crystal, space group, case, functional, remark, result
H4FeNBr3, P6_3, "point defect P_N, 1 in 4", GGA-PBEsol, -, density of states within about 0.4 eV of the Fermi level 0.275 states/eV per atom; spin polarisation near the Fermi level -99.70 %; net spin moment of the cell 16 μB; largest spin moment on one atom 3.466 μB
ZnRuTi2, P4/mmm, "neutral point defect Ti_Ru, 32-atom cell, from the pure elements", HSE06, doubtful: it includes the strain energy of another functional's geometry, formation energy 2.47 eV
CuSrO4, P-1, -, GGA-PBEsol, -, lowest optical phonon at the zone centre (negative if imaginary) 93.20 cm⁻¹
PtAg2Cu3, R3m, "(11-20) surface, 6.8 Å film", r²SCAN, -, surface energy 1.42 J/m2
Cs2ZrCl6, Fm-3m, "neutral Zr interstitial, 36-atom cell, from the pure elements", optB88-vdW, doubtful: it includes the strain energy of another functional's geometry, formation energy 2.20 eV
ZrTa2C3, I4/mmm, "(001) surface, 6.8 Å film", r²SCAN, -, calculated band gap 0.00 eV
PtTi2, I4/mmm, "point defect Co_Pt, 1 in 9", r2SCAN+rVV10, -, density of states within about 0.4 eV of the Fermi level 0.645 states/eV per atom
FeSeO4, Pmn21, "(100) surface, 11.9 Å film", PBEsol+DMFT, not the ground state, calculated band gap 2.34 eV